DFT results

| Formula | Space group | System | Method | Remark | Result |
|---|---|---|---|---|---|
| Ag<sub>2</sub>HgI<sub>4</sub> | P-42m | Ag-site Sr (SrAg) | r2SCAN+rVV10 with HSE06 band edges | - | zero-phonon transition energy for hole capture by the q = 0 defect 1.15 eV; Franck–Condon shift for hole capture at charge 0 0.34 eV; photoluminescence peak energy for radiative recombination of a valence-band hole with the defect in charge state 0 0.81 eV; PL band width W(300 K) for hole capture by the 0 state 0.31 eV |
| EuCuTeF | P4/nmm | (101) surface plane, top layer Te, then CuF | DFT (r2SCAN) | - | surface energy 0.5 J/m² |
| BaGeSi<sub>3</sub>O<sub>9</sub> | P-6c2 | Si-site Al (AlSi) | r2SCAN with HSE06 band edges | further charges may be stable | acceptor level (0/1-) above E<sub>v</sub> 1.92 eV; acceptor level (0/1-) below E<sub>c</sub> 4.08 eV |
| BiMgVO<sub>5</sub> | P2<sub>1</sub>/c | Mg-on-Bi antisite defect (Mg<sub>Bi</sub>) | r2SCAN with HSE06 band edges | - | ZPL of the conduction-band-to-defect transition (initial charge state 0) 3.26 eV; relaxation energy for electron capture in charge state 0 1.32 eV; average phonon energy for electron capture in charge state 0 52 meV; lower limit on the Huang–Rhys factor for electron capture by a center of charge 0 25.5; classical activation energy for non-radiative electron capture by a centre of charge 0 0.72 eV; PL peak position for radiative electron capture by the 0 charge state 1.95 eV |